Calculated properties

crystal, symmetry, functional, result
Gd3Mg3HgIn2, P-62m, r2SCAN, mean Bader effective charge QB of Gd 1.35 e; mean Bader effective charge QB of Mg 1.33 e; mean Bader effective charge QB of Hg -3.08 e; mean Bader effective charge QB of In -2.48 e
La3Mg2Cu4, C2/m, r2SCAN, bulk modulus B 51 GPa
LiTlReBr6, P-31c, r²SCAN+rVV10, ΔHf -0.81 eV atom⁻¹
VMo14Cr, P4/mmm, r2SCAN, color coordinate L* 82; colour parameter a* -1; CIE b* 2; C* value in CIELAB color space 2
SrLaMnFeO6, Pmma, r²SCAN+U shifted to the HSE06 gap, calculated absorption onset relative to the band gap 0.52 eV; photon energy hν at the 10 per micron onset of direct absorption 2.80 eV; direct contribution to the absorption coefficient at 589 nm 0.00 per μm; ideal PCE at 0.5 μm absorber thickness (direct transitions only) 10.7 %
K3CuZn2F9, C2/m, r²SCAN+U, magnitude of the Zn quadrupole coupling constant 4.24 MHz; highest nuclear quadrupole resonance frequency of zinc 1.27 MHz
Co3CuSb12, R-3, r2SCAN, Fermi-level density of states 0.28 per eV per atom
ordered In0.75Ga0.25, Imm2, r2SCAN, color coordinate L* 97; colour parameter a* 0.00; CIE b* 0.00; C* value in CIELAB color space 0.00